bare (111)-oriented copper surface, surface Cu atom (bonded to 9 Cu, and to Cl of the adsorbate; 0.1 Å above the adsorbate-free surface's top heavy atom; one of 4 alike) beside reacted SiCl4 (split into Cl3Si (on Cu) and Cl (on Cu)), surface coverage 1.14 nm⁻² by r²SCAN on r²SCAN+rVV10 geometries (remark: other products may be lower) => ground-state Bader charge of Cu 0.10 e, Bader charge on core-ionised Cu, counting the hole's positive charge 0.61 e, range of initial-state Cu 2p3/2 core-level shifts among like atoms (max − min) 0.08 eV